Task: estimate the r2SCAN+rVV10 result for the ligand transfer F* + BF2Cl → Cl* + BF3, which hands Cl to a top Hf atom (originally bonded to 6 F) on (100)-oriented HfF4 surface (1.52 nm² cell).
Answer: chlorine-hafnium distance in the transition-state geometry, for the bond that forms 2.41 angstrom, boron-fluorine distance in the transition-state geometry, for the bond that forms 1.41 angstrom, B-Cl separation at the saddle point (bond broken in the reaction) 2.44 angstrom, F-Hf separation at the saddle point (bond broken in the reaction) 2.30 angstrom and lower bound on the magnitude of the transition-state imaginary frequency 56 cm^-1